Calculated properties

ordered Hf2BiSb0.5P0.5 [P-3m1], As_Sb, 1-in-4 replacement; SOGGA; electronic density of states near the Fermi level (within about 0.4 eV): 0.317 states/eV per atom
nickel disilicide (NiSi2) [Fm-3m]; r²SCAN; electronic density of states near the Fermi level (within about 0.4 eV): 0.266 states/eV per atom
ordered Pd2ZnSn0.5Ge0.5 [P4/mmm], V_Zn× (8-fold site), supercell of 32 atoms; HSEsol; electronic density of states near the Fermi level (within about 0.4 eV): 0.316 states/eV per atom
Rb2Mo3As3 [P-6m2]; r²SCAN; electronic density of states near the Fermi level (within about 0.4 eV): 0.502 states/eV per atom
Y3AlN [Pm-3m], Si substituting for Al, 1 in 8; optB88-vdW; electronic density of states near the Fermi level (within about 0.4 eV): 0.415 states/eV per atom
Y2PtCu4Ga3 [P-4m2]; r²SCAN; electronic density of states near the Fermi level (within about 0.4 eV): 0.499 states/eV per atom
ScHf3N4 [Pm-3m]; PBEsol; electronic density of states near the Fermi level (within about 0.4 eV): 0.280 states/eV per atom
Ti2ZnAl [P4/mmm], neutral C interstitial, 32-atom cell; OFR2 (remark: doubtful: the average over energy may be far from the value at the Fermi level itself, and can even change the other way); electronic density of states near the Fermi level (within about 0.4 eV): 0.843 states/eV per atom
HfTi5Ga6 [Immm]; HSE12; electronic density of states near the Fermi level (within about 0.4 eV): 0.421 states/eV per atom
Lu3Pd4 [R-3], V_Pd× (site 3 of 3), supercell of 28 atoms; HISS; electronic density of states near the Fermi level (within about 0.4 eV): 0.374 states/eV per atom
MgAg2TeSe4 [Imma]; LAK; electronic density of states near the Fermi level (within about 0.4 eV): 0.207 states/eV per atom
Sc3Ir2CoSn3 [P-62m], V_Sc×, supercell of 27 atoms; HSE06; electronic density of states near the Fermi level (within about 0.4 eV): 0.358 states/eV per atom; spin polarization around the Fermi energy: 3.29 %; net spin magnetization integrated over the cell: 3.671 μ_B; maximum site-projected spin moment: 1.683 μ_B